{"compound": "Pb2SnZrO6", "space_group": "P4/mmm", "method": "SevenNet-l3i5 (machine-learned potential)", "formation energy [eV/atom]": -1.9}
{"compound": "VFeCl6", "system": "ultrathin sheet", "method": "SevenNet-l3i5 (machine-learned potential)", "formation energy [eV/atom]": -1.0}
{"compound": "GeGa2Sb2Te7", "space_group": "P3m1", "method": "LDA", "remark": "doubtful: it includes the strain energy of another functional's geometry", "formation energy [eV/atom]": -0.1}
{"compound": "Cr6IrPd", "space_group": "P-6m2", "method": "PBEsol", "formation energy [eV/atom]": 0.1}
{"compound": "ZnCuSi2", "space_group": "Pmn21", "method": "rSCAN", "remark": "doubtful: it includes the strain energy of another functional's geometry", "formation energy [eV/atom]": 0.3}
{"compound": "SnPbGe2", "space_group": "R3m", "method": "PW91", "remark": "doubtful: it includes the strain energy of another functional's geometry", "formation energy [eV/atom]": 0.2}
{"compound": "SrPd2As2", "space_group": "P4/nmm", "method": "optB88-vdW", "formation energy [eV/atom]": -0.8}
{"compound": "Ta3Co8Al", "space_group": "C2/m", "method": "PW91", "remark": "doubtful: it includes the strain energy of another functional's geometry", "formation energy [eV/atom]": -0.3}
{"compound": "Ga3As2Sb", "space_group": "I-4m2", "method": "PBE+D3", "formation energy [eV/atom]": -0.3}
{"compound": "Ba2MnSn2O7", "space_group": "P-421m", "method": "PBE+U", "formation energy [eV/atom]": -2.4}
{"compound": "Hf2ZrTiO8", "space_group": "Cmmm", "method": "PBEsol", "formation energy [eV/atom]": -3.5}
{"compound": "WPb2", "space_group": "P6222", "method": "LDA", "remark": "doubtful: it includes the strain energy of another functional's geometry", "formation energy [eV/atom]": 1.0}
{"compound": "Ga4Sn3Ge", "space_group": "I-42m", "method": "PET-OMAD-S (machine-learned potential)", "formation energy [eV/atom]": 0.1}
{"compound": "RuAl2", "space_group": "P-3m1", "method": "rVV10", "formation energy [eV/atom]": -0.3}
{"compound": "SbPN2Cl4", "space_group": "Cm", "method": "PET-OMat-S+D3(BJ) (machine-learned potential)", "formation energy [eV/atom]": -0.5}
{"compound": "Sr3Ir2S7", "space_group": "C2/m", "method": "PET-OMat-S (machine-learned potential)", "formation energy [eV/atom]": -1.0}
{"compound": "wurtzite aluminum nitride", "space_group": "P63mc", "method": "r2SCAN", "formation energy [eV/atom]": -1.6, "measured": "formation enthalpy = -318.4 kJ/mol (wurtzite, 300 K)"}
{"compound": "NbTeSe", "system": "ultrathin sheet", "method": "MACE-MPA-0 (machine-learned potential)", "formation energy [eV/atom]": -0.6}
{"compound": "HfZrSi2O8", "space_group": "I-4m2", "method": "SevenNet-0+D3(BJ) (machine-learned potential)", "formation energy [eV/atom]": -3.2}
{"compound": "IrIn3", "space_group": "P42/mnm", "method": "LDA", "formation energy [eV/atom]": -0.2}
{"compound": "W2MoSi6", "space_group": "C222", "method": "PET-OMat-S (machine-learned potential)", "formation energy [eV/atom]": -0.3}
{"compound": "Ru4PtNi3", "space_group": "P4/mmm", "method": "PET-OMat-S (machine-learned potential)", "formation energy [eV/atom]": 0.1}
{"compound": "MnCoNi6", "space_group": "P4/mmm", "method": "r2SCAN", "remark": "doubtful: it includes the strain energy of another functional's geometry", "formation energy [eV/atom]": -0.1}
{"compound": "BaSbBr", "space_group": "Fdd2", "method": "PET-MAD-S 1.6 (machine-learned potential)", "formation energy [eV/atom]": -1.2}
{"compound": "HfSiC2", "space_group": "Pm", "method": "PET-MAD-S 1.6 (machine-learned potential)", "formation energy [eV/atom]": -0.3}
{"compound": "Cd5Zn3S7Se", "space_group": "P3m1", "method": "PBE", "formation energy [eV/atom]": -0.7}
{"compound": "In3P2As", "space_group": "Imm2", "method": "r2SCAN", "formation energy [eV/atom]": -0.4}
{"compound": "Na2O", "space_group": "Fm-3m", "method": "MACE-MPA-0 (machine-learned potential)", "formation energy [eV/atom]": -1.3, "measured": "formation enthalpy = -414.22 kJ/mol (298.15 K)"}
{"compound": "Zr2RhGa", "space_group": "Pmmm", "method": "PET-OMat-S (machine-learned potential)", "remark": "doubtful: it relaxed to a cell whose proportions differ from the given one's by over 8%", "formation energy [eV/atom]": -0.6}
{"compound": "SnGeSe2", "space_group": "P4/mmm", "method": "PBE", "formation energy [eV/atom]": -0.3}
{"compound": "AlB5N5P", "space_group": "P3m1", "method": "PET-OMAD-S+D3(BJ) (machine-learned potential)", "formation energy [eV/atom]": -0.5}
{"compound": "Re4S2Se3Te3", "space_group": "P3m1", "method": "r2SCAN+rVV10", "formation energy [eV/atom]": -0.1}